compound	space group	system	theory	result
aluminum oxide	R-3	(11-20) face, 7.2 Å slab	DFT (PBEsol)	ionization potential 7.28 eV
In<sub>2</sub>Ga<sub>2</sub>AlP<sub>5</sub>	R3m	-	DFT (PBE)	lattice constant a 4.015 Å; lattice constant c 49.40 Å; density 3.980 g/cm³; mean distance to the nearest neighbour 2.428 Å; shortest distance between two atoms 2.367 Å
BeZnSTe	Cm	(010) face, 3.9 Å slab	DFT (PBEsol)	electron affinity 2.89 eV
SnSiGe2	C2/m	(100) surface, 20.5 Å film, hydrogen-capped	PET-MAD-S 1.6 (machine-learned potential)	surface energy relative to the bulk and H2 molecules 0.327 J/m²